Simulation summary

DFT-LDA run on Si3CGe2 (space group I-4m2), N incorporated on the C sublattice (NC), substitution level 1/5 finished: ΔE_sub = -2.5 eV
DFT (PBE) run on Sc2PBr3 (space group P4/mmm), Te substituting for P, 1 in 4 finished: ΔE_sub = -1.1 eV
DFT (PBE) run on ScN (scandium nitride) (space group I4/mmm), C incorporated on the N sublattice (CN), biaxial ε∥ = -3% on (001), doping level 1/16 finished: ΔE_sub = 3.9 eV
DFT (PBE) run on ordered Mg0.25Zn0.75O (space group Pm-3m), P incorporated on the O sublattice (PO) (next to 2 Mg and 4 Zn), substitution level 1/16 (remark: doubtful: it includes the strain energy of another functional's geometry) finished: ΔE_sub = 6.7 eV
SevenNet-l3i5+D3(BJ) (machine-learned potential) run on potassium sodium chloride K2NaCl3 (space group P-3m1), Cs incorporated on the K sublattice (CsK), substitution level 1/8 finished: ΔE_sub = 0.3 eV
r2SCAN meta-GGA run on ordered Cd0.5Hg0.5Te (space group P3m1), Ga incorporated on the Hg sublattice (GaHg), substitution level 1/9 finished: ΔE_sub = 0.1 eV
r2SCAN+rVV10 run on TiSiO4 (titanium orthosilicate) (space group Cmmm), Nb incorporated on the Ti sublattice (NbTi), substitution level 1/4 (remark: doubtful: it includes the strain energy of another functional's geometry) finished: ΔE_sub = 1.6 eV
PBE+D3(BJ) run on Ga2Al3As4Sb (space group Cm), Si substituting for Ga (next to 1 As and 3 Sb), 1 in 6 (remark: doubtful: it includes the strain energy of another functional's geometry) finished: ΔE_sub = 1.1 eV